ordered Cd0.4Hg0.6Se0.4Te0.6 (Imm2, No. 44) (+3% biaxial strain in the (001) plane) was studied in DFT (PBE), where its strain energy E_s equals 6.825 meV per atom and its half-trace of the in-plane stress tensor (compression negative) equals 1.047 GPa.

An atomically thin sheet of SnS2 (+0.75% biaxial strain in its plane) was studied in DFT-LDA, where its strain energy E_s equals 1.143 meV per atom and its average in-plane stress (tensile positive) equals 0.703 N/m.

Within revPBE+D3(BJ), ZnSnPAs (Pmm2, No. 25) (-1% uniaxial strain along [010]) is found to have a strain energy E_s of 0.746 meV per atom and an axial stress under uniaxial loading (tensile positive) of -1.011 GPa.

Within PET-OMAD-S (machine-learned potential), an atomically thin sheet of ordered W0.5Mo0.5O3 (-1% biaxial strain in its plane) (remark: doubtful) is found to have a strain energy E_s of 2.511 meV per atom and an average in-plane stress (tensile positive) of -2.409 N/m.

ordered Cd0.6Hg0.4S0.6Se0.4 (R3m, No. 160) (-1% biaxial strain in the (0001) plane) was studied in Stillinger-Weber (force field), where its strain energy E_s equals 1.935 meV per atom and its half-trace of the in-plane stress tensor (compression negative) equals -1.206 GPa.

C (Fd-3m, No. 227) (+1.5% biaxial strain in the (111) plane) was studied in AIREBO (force field), where its strain energy E_s equals 10.59 meV per atom and its half-trace of the in-plane stress tensor (compression negative) equals 19.30 GPa.

A sheet of SnO (+3% uniaxial strain along a shortest lattice vector, other dimensions held) was studied in DFT (PBEsol), where its strain energy E_s equals 3.395 meV per atom and its uniaxial stress (tension positive) equals 1.085 N/m.

Within DFT (PBEsol), wurtzite AlSb (P6_3mc, No. 186) (+2.4% biaxial strain in the (0001) plane, other dimensions held) is found to have a strain energy E_s of 13.11 meV per atom and a half-trace of the in-plane stress tensor (compression negative) of 2.866 GPa.

Within DFT (r2SCAN), In6AlAs7 (Cm, No. 8) (-1.6% uniaxial strain along [100]) is found to have a strain energy E_s of 1.264 meV per atom and an axial stress under uniaxial loading (tensile positive) of -0.902 GPa.

ordered PbHf0.5Zr0.5O3 (I4mm, No. 107) (+2% biaxial strain in the (110) plane) was studied in DFT (PBEsol), where its strain energy E_s equals 8.563 meV per atom and its half-trace of the in-plane stress tensor (compression negative) equals 4.798 GPa.

YSc4N5 (C2/m, No. 12) (-4.5% biaxial strain in the (010) plane) was studied in DFT (PBE), where its strain energy E_s equals 72.65 meV per atom and its half-trace of the in-plane stress tensor (compression negative) equals -22.43 GPa.

Within PBE+D3(BJ), HfSnSe3Te (Cm, No. 8) (+1% biaxial strain in the (100) plane) (remark: doubtful) is found to have a strain energy E_s of 1.371 meV per atom.

Within DFT (r2SCAN), HfC (P6_3mc, No. 186) (-1.5% biaxial strain in the (0001) plane) is found to have a strain energy E_s of 3.939 meV per atom and a half-trace of the in-plane stress tensor (compression negative) of -2.802 GPa.

ordered Ge0.5Si0.5O2 (P-42_1m, No. 113) (+1% biaxial strain in the (001) plane) was studied in CHGNet 0.3.0 (machine-learned potential), where its strain energy E_s equals 2.055 meV per atom and its half-trace of the in-plane stress tensor (compression negative) equals 3.825 GPa.

Within DFT (PBEsol), LaYO3 (P3m1, No. 156) (+1.5% uniaxial strain along [0001]) is found to have a strain energy E_s of 1.000 meV per atom and an axial stress under uniaxial loading (tensile positive) of 1.626 GPa.

ordered GaP0.5Sb0.5 (P-4m2, No. 115) (+1.2% biaxial strain in the (001) plane) was studied in CHGNet 0.3.0+D3(BJ) (machine-learned potential), where its strain energy E_s equals 0.607 meV per atom and its half-trace of the in-plane stress tensor (compression negative) equals 0.328 GPa.

CoNiCu (Cm, No. 8) (-1% uniaxial strain along [010]) was studied in EAM (force field), where its strain energy E_s equals 0.721 meV per atom and its axial stress under uniaxial loading (tensile positive) equals -2.086 GPa.

sillimanite (Al2SiO5) (+0.8% biaxial strain in the (100) plane) was studied in MACE-MPA-0 (machine-learned potential), where its strain energy E_s equals 1.284 meV per atom and its half-trace of the in-plane stress tensor (compression negative) equals 2.375 GPa.

Within PET-OMat-S (machine-learned potential), ordered SnS0.5Se0.25Te0.25 (C2/m, No. 12) (+1% biaxial strain in the (100) plane) is found to have a strain energy E_s of 0.880 meV per atom and a half-trace of the in-plane stress tensor (compression negative) of 0.519 GPa.

Within PBEsol+D3(BJ), As3Sb (Pm, No. 6) (-0.8% uniaxial strain along [001]) is found to have a strain energy E_s of 0.707 meV per atom and an axial stress under uniaxial loading (tensile positive) of -1.370 GPa.

ordered ZnS0.5Te0.5 (P-4m2, No. 115) (-0.75% biaxial strain in the (110) plane) was studied in PET-OMAD-S (machine-learned potential), where its strain energy E_s equals 0.644 meV per atom and its half-trace of the in-plane stress tensor (compression negative) equals -0.590 GPa.

NbCoPb (F-43m) (+4.5% biaxial strain in the (110) plane, other dimensions held) was studied in DFT (PBEsol), where its strain energy E_s equals 68.95 meV per atom and its half-trace of the in-plane stress tensor (compression negative) equals 12.57 GPa.

ScN (P63/mmc) (+2.25% shear strain between [0001] and [1-100]) was studied in DFT-LDA, where its strain energy E_s equals 2.783 meV per atom and its τ_shear equals 3.072 GPa.

Ti6CN5 (P2/m, No. 10) (-3% uniaxial strain along [010]) was studied in MACE-MPA-0 (machine-learned potential), where its strain energy E_s equals 12.23 meV per atom and its axial stress under uniaxial loading (tensile positive) equals -13.73 GPa.